Computed values

Within r2SCAN, BaSrCaAs2 (Cmc21, No. 36) is found to have a hole mass (harmonic mean over directions) of 0.609 m_e.
Mg3Te2S (Cc) (+1.5% biaxial strain in the (001) plane, other dimensions held) was studied in r2SCAN, where its energy relative to the unstrained cell equals 4.159 meV/atom and its mean in-plane stress, positive in tension equals 1.457 GPa.
Within PBEsol, Ga4Al3PAs6 (R3m, No. 160) is found to have a lowest optical phonon at the zone centre (negative if imaginary) of 36.07 cm⁻¹.
RbZnInBr6 (P312, No. 149) was studied in PBEsol, where its formation energy equals -1.18 eV/atom.